At the DFT-LDA level, ordered Hg₀.₂₅Zn₀.₇₅Se₀.₂₅Te₀.₇₅ [Pmm2, orthorhombic] (remark: without LO-TO splitting) shows a top zone-centre optical mode of 207 cm-1.

According to r2SCAN meta-GGA, ordered Hg₀.₂₅Mg₀.₇₅Te [Amm2, orthorhombic] (under uniaxial strain of +1% in the [001] direction) has a lowest zone-center optical phonon frequency (negative if imaginary) of 23.88 cm-1.

According to GGA-PBEsol, MgZnCdS₃ [P1, triclinic] has a formation energy per atom of -0.96 eV atom⁻¹.

At the GLLB-SC level, Sr₃SSe₂ [Immm, orthorhombic] (remark: doubtful) shows an average electron effective mass of 0.43 mₑ.

According to GGA-PBEsol, BeZnGeTe₄ [I4̄, tetragonal] (remark: doubtful: the gap is so narrow that the bands may be inverted) has an average electron effective mass of 0.28 mₑ.

At the BEEF-vdW level, IBr (iodine monobromide) [Cmcm, orthorhombic] (remark: doubtful: it relaxed to a cell whose proportions differ from the given one's by over 8%) shows a volume per atom of 46.1 Å^3/atom.

At the HSE06 hybrid DFT level, LiBaZnF6 [P312] (remark: doubtful: a missing or small moment may come from starting with too little spin, or none) shows a density of electronic states g(E) within roughly 0.2 eV on either side of the Fermi level of 0.882 states/eV per atom.

At the LAK level, ordered Na₀.₂₅K₀.₇₅Br [Cmmm, orthorhombic] shows a volume per atom of 33.0 Å^3/atom.

According to GGA-PBEsol, LaNbSe4 [C2/c] has a lowest zone-center optical phonon frequency (negative if imaginary) of 40.82 cm-1.

According to HSE06 hybrid DFT, ordered Sn₀.₃₇₅Si₀.₆₂₅ [P4̄3m, cubic] has a volume per atom of 25.2 Å^3/atom.

At the vdW-DF-C09 level, GeSi2 [I41/amd] (at 1 GPa) shows a calculated energy gap of 0.41 eV.

According to HSE06 hybrid DFT, CdZrSeO₆ [P312, trigonal] (with the lattice vectors of CdTiSeO₆) (remark: without LO-TO splitting) has a top zone-centre optical mode of 772 cm-1.

According to GGA-PBEsol, Ba₂Bi₃ [Immm, orthorhombic] has a lowest zone-center optical phonon frequency (negative if imaginary) of 36.57 cm-1.

At the SevenNet-0 (machine-learned potential) level, HfZr₂NbN₄ [Pmmm, orthorhombic] shows a volume per atom of 11.9 Å^3/atom.

According to WC, HfZrRu2Bi2 [P-4m2] (on the lattice of HfZrRu2Sb2) has a density of electronic states g(E) within roughly 0.2 eV on either side of the Fermi level of 1.247 states/eV per atom.

At the GGA-PBEsol level, half-Heusler LiAlSi shows a VRH Poisson's ratio of 0.180, a polycrystalline longitudinal sound velocity of 8.264 km/s, a polycrystalline shear wave velocity of 5.163 km/s and a Debye characteristic temperature from elastic data of 657.3 K.